compound; system; theory; remark; initial-state Si 2p BE shift vs. the perfect crystal (avg. of 2 atoms, 3.8 Å from defect center) [eV]; initial-state Si 2p BE shift vs. the perfect crystal (avg. of 2 atoms, 4.5 Å from defect center) [eV]; initial-state Si 2p BE shift vs. pristine bulk (one atom, 4.7 Å from defect center) [eV]; initial-state Si 2p BE shift vs. pristine bulk (one atom, 4.8 Å from defect center) [eV]; initial-state Si 2p BE shift vs. pristine bulk (one atom, 5.2 Å from defect center) [eV]
diamond cubic Si; Se(Si)-O(i) associate, charge +2; DFT (r2SCAN); "such values missed their lab check; one k-point can split like atoms by about 0.3 eV; the frozen core may make Si's shifts 10 to 20% too large"; 0.30; 0.62; 0.27; 0.64; 0.56